Computed values

| formula | space group | case | theory | remark | result |
|---|---|---|---|---|---|
| surface monovacancy on fcc Ir(331) | - | non-reconstructed surface | r2SCAN | not checked against measurements | formation energy (against the bulk) 0.79 eV |
| CoSi2 | #225 | point defect Co_i | r²SCAN + dilute-defect thermodynamics | not checked against measurements | effective formation energy at low temperature (stoichiometric crystal) 0.56 eV |
| gaseous TaPhF4 | - | name: tetrafluoro(phenyl)tantalum | ωB97X-D3(BJ) | - | zero-point energy 2.740 eV |
| am-In2O3 | - | O atom (neighbours In at 2.12 Å (which has 5 O), In at 2.15 Å (5 O), In at 2.15 Å (4 O), In at 2.52 Å (6 O); 2.73 Å from the defect) at an O vacancy (charge +1; the missing O was bonded to 3 In; nearest metals In at 1.9 Å, In at 2.0 Å, In at 2.9 Å, In at 3.6 Å and In at 3.7 Å) | r2SCAN | a learned potential made the glass; it may ionize in a larger cell; this form is never the stable one in HSE06 | net s spin on the atom (in its PAW sphere) 0.007 electrons; net p spin on the atom (in its PAW sphere) 0.039 electrons |